{"compound": "Sn₂PbMg₂S₅", "space_group": "I4/mmm", "system": "+2% biaxial strain in the (001) plane, other dimensions held", "method": "DFT-PBE", "remark": "doubtful: the gap is so narrow that the bands may be inverted", "CBM effective mass [m_e]": 0.15}
{"compound": "MoTe2", "system": "sheet, +1.6% uniaxial strain in its plane, at right angles to a shortest lattice vector", "method": "DFT-PBEsol", "CBM effective mass [m_e]": 0.54}
{"compound": "cubic perovskite barium zirconate", "system": "on the lattice of SrZrO3", "method": "DFT-PBEsol", "CBM effective mass [m_e]": 0.47}
{"compound": "CsKH₆SnO₆", "space_group": "R3", "system": "+3% biaxial strain in the (0001) plane, other dimensions held", "method": "DFT-PBE", "CBM effective mass [m_e]": 0.44}
{"compound": "cotunnite (PbCl2)", "space_group": "Pnma", "system": "+2.4% biaxial strain in the (010) plane", "method": "rSCAN", "remark": "doubtful: the k-points may have missed a band edge, or a crossing of bands", "CBM effective mass [m_e]": 0.83}
{"compound": "CaBrCl", "space_group": "P2/m", "system": "+2.4% biaxial strain in the (001) plane", "method": "DFT-PBEsol", "CBM effective mass [m_e]": 0.57}
{"compound": "BAlN₂", "space_group": "P4̄m2", "system": "-1% biaxial strain in the (001) plane", "method": "PBE+D3(BJ)", "CBM effective mass [m_e]": 0.42}
{"compound": "Pb2BiTaO6", "space_group": "Pmm2", "system": "at 6 GPa", "method": "rev-vdW-DF2", "CBM effective mass [m_e]": 0.45}
{"compound": "antifluorite sodium selenide", "system": "-1% biaxial strain in the (110) plane", "method": "GLLB-SC", "CBM effective mass [m_e]": 0.31}
{"compound": "Al₂LuLaO₆", "space_group": "P4/mmm", "method": "r²SCAN+rVV10", "CBM effective mass [m_e]": 0.51}
{"compound": "Li₂Na₂Se₃O", "space_group": "P3m1", "method": "r²SCAN+D4", "CBM effective mass [m_e]": 0.41}
{"compound": "AlGaO₃", "space_group": "Cm", "method": "DFT-PBEsol", "CBM effective mass [m_e]": 0.31}
{"compound": "SrZrO3", "space_group": "Pm-3m", "system": "on the lattice of SrTiO3", "method": "DFT-PBE", "CBM effective mass [m_e]": 0.44}
{"compound": "Ba2SrTi3O9", "space_group": "Cmmm", "system": "-1% biaxial strain in the (001) plane", "method": "DFT-PBEsol", "CBM effective mass [m_e]": 0.56}
{"compound": "Zr₂CaBaO₆", "space_group": "P4/mmm", "method": "DFT (r2SCAN)", "CBM effective mass [m_e]": 0.52}
{"compound": "In₂GeSiO₇", "space_group": "Cm", "system": "-3% uniaxial strain along [100]", "method": "DFT-PBEsol", "CBM effective mass [m_e]": 0.30}